First-principles data

formula & space group & system & theory & remark & result \\
\hline
SrB$_2$C$_2$ & I4/mcm & - & PBEsol & doubtful: the gap is so narrow that the bands may be inverted & directionally averaged hole effective mass (harmonic mean) 0.508 mₑ \\
BaMg$_2$P$_2$ & P$\bar{3}$m1 & - & PBEsol & - & lowest zone-center optical phonon frequency (negative if imaginary) 106.6 cm⁻¹; average κ$_L$ at 300 K 6.304 W/m-K; lattice thermal conductivity perpendicular to the c axis at 300 K 6.716 W/m-K; mean phonon thermal conductivity κ$_{ph}$ at 300 K, excluding phonon-isotope scattering 6.390 W/m-K \\
Cs$_5$Rb$_3$Te$_4$ & Pm & - & r2SCAN+D3(BJ) & doubtful: it includes the strain energy of another functional's geometry & mixing energy relative to Cs$_2$Te and Rb$_2$Te in the Pnma structure 0.312 meV/atom \\
Sn$_5$PbAs$_6$ & Cm & constrained to the Sn$_5$GeAs$_6$ lattice & HSE06+D3(BJ) & - & calculated band gap 0.33 eV \\